{"compound": "C at the Σ17 (410)[001] symmetric tilt grain boundary in fcc Cu", "system": "1.26 solute atoms per nm²", "method": "RPBE", "remark": "the same calculation in r2SCAN missed its lab check", "lowest segregation energy E_seg,min with respect to the most stable solute site in bulk Cu (negative if bound) [eV]": -0.75}